{"compound": "ordered SnSe1.25S0.75", "space_group": "Cm", "system": "+1.5% [001] uniaxial strain", "method": "LDA", "remark": "doubtful", "orientationally averaged effective hole mass (harmonic average) [m₀]": 0.859}
{"compound": "GaNbC2", "space_group": "P6_3mc", "method": "r²SCAN", "orientationally averaged effective hole mass (harmonic average) [m₀]": 0.712}
{"compound": "YGa2AlN4", "space_group": "Pm", "method": "GGA-PBEsol", "orientationally averaged effective hole mass (harmonic average) [m₀]": 2.829}
{"compound": "HfSiO4", "space_group": "R-3m", "method": "GGA-PBEsol", "orientationally averaged effective hole mass (harmonic average) [m₀]": 0.927}
{"compound": "Pb2HfTiO6", "space_group": "R3m", "method": "GGA-PBEsol", "orientationally averaged effective hole mass (harmonic average) [m₀]": 0.477, "energy per atom referenced to the P4/mmm structure [meV/atom]": -12.44}
{"compound": "In6Se5S", "space_group": "Cm", "method": "r²SCAN+rVV10", "orientationally averaged effective hole mass (harmonic average) [m₀]": 0.203}
{"compound": "ScTaO4", "space_group": "I-4m2", "system": "+1.5% [100] uniaxial strain", "method": "GLLB-SC", "orientationally averaged effective hole mass (harmonic average) [m₀]": 2.221}
{"compound": "LaTa3O9", "space_group": "C2/m", "system": "-1% [010] uniaxial strain", "method": "r²SCAN", "remark": "doubtful", "orientationally averaged effective hole mass (harmonic average) [m₀]": 1.640}
{"compound": "CdCl2", "space_group": "P4_2/mnm", "method": "GLLB-SC", "orientationally averaged effective hole mass (harmonic average) [m₀]": 1.008}
{"compound": "KScSn2O6", "space_group": "Pmm2", "method": "GGA-PBE", "remark": "doubtful", "orientationally averaged effective hole mass (harmonic average) [m₀]": 3.106}
{"compound": "HfGe2SiO8", "space_group": "Pmmm", "system": "+0.5% uniaxial strain along [001]", "method": "LDA", "orientationally averaged effective hole mass (harmonic average) [m₀]": 1.801}
{"compound": "cubic SrHfO3", "space_group": "Pm-3m", "method": "GLLB-SC", "remark": "doubtful", "orientationally averaged effective hole mass (harmonic average) [m₀]": 1.424}
{"compound": "Li2PbNb2O7", "space_group": "I4/mmm", "method": "GGA-PBEsol", "orientationally averaged effective hole mass (harmonic average) [m₀]": 1.021}
{"compound": "PbSrHf2O6", "space_group": "Pmm2", "method": "GGA-PBEsol", "remark": "doubtful", "orientationally averaged effective hole mass (harmonic average) [m₀]": 1.633}
{"compound": "Ba2HfZrO6", "space_group": "P4/mmm", "system": "at 3 GPa", "method": "GLLB-SC", "remark": "doubtful", "orientationally averaged effective hole mass (harmonic average) [m₀]": 1.325}
{"compound": "GeBiSbTe4", "space_group": "R-3m", "system": "-1% [1-100] uniaxial strain", "method": "r²SCAN+rVV10", "orientationally averaged effective hole mass (harmonic average) [m₀]": 0.083}